| Formula | Symmetry | Method | Energy by which the lowest direct gap exceeds the band gap with the DD-r2SCANH functional [eV] |
|---|---|---|---|
| zinc-blende AlAs | F-43m | DD-r²SCANH with spin-orbit coupling | 1.00 |
| BeCN2 | I-4m2 | DD-r²SCANH | 0.49 |
| rubidium hexafluorohafnate(IV) (Rb2HfF6) | P-3m1 | DD-r²SCANH with spin-orbit coupling | 0.00 |
| AgAuF4 | I4/mcm | DD-r²SCANH with spin-orbit coupling | 0.00 |
| Mg(HSO4)2·2H2O | P-1 | DD-r²SCANH | 0.00 |
| chalcopyrite beryllium silicon nitride | I-42d | DD-r²SCANH | 0.00 |
| avogadrite (KBF4) | Pnma | DD-r²SCANH | 0.04 |
| K2Cu2GeS4 | I222 | DD-r²SCANH with spin-orbit coupling | 0.08 |
| demartinite (potassium silicofluoride) | - | DD-r²SCANH | 0.00 |
| chalcopyrite CdSiAs2 | I-42d | DD-r²SCANH with spin-orbit coupling | 0.00 |
| Ba2B3O4F5 | P21 | DD-r²SCANH with spin-orbit coupling | 0.22 |
| NaOCN | R3m | DD-r²SCANH | 0.20 |
| Rb2MgSiS4 | C2 | DD-r²SCANH with spin-orbit coupling | 0.01 |
| LuYO2I2 | R3m | DD-r²SCANH with spin-orbit coupling | 0.05 |
| Li5NS | P4/mmm | DD-r²SCANH | 1.23 |
| Cs2GaAlH4 | Pmma | DD-r²SCANH with spin-orbit coupling | 0.00 |
| Cs2CaScBr6 | P-6m2 | DD-r²SCANH with spin-orbit coupling | 0.24 |
| K2Se3 | Pnma | DD-r²SCANH with spin-orbit coupling | 0.06 |
| SrBiO2I | P21/m | DD-r²SCANH with spin-orbit coupling | 0.47 |
| K2PtTe2 | Immm | DD-r²SCANH with spin-orbit coupling | 0.59 |
| KTlAl2Se4 | I422 | DD-r²SCANH with spin-orbit coupling | 0.06 |
| α-BaHf(PO4)2 | - | DD-r²SCANH with spin-orbit coupling | 0.10 |
| K2SrHfO4 | P2/c | DD-r²SCANH with spin-orbit coupling | 0.07 |
| tetragonal strontium magnesium molybdenum oxide | - | DD-r²SCANH with spin-orbit coupling | 0.02 |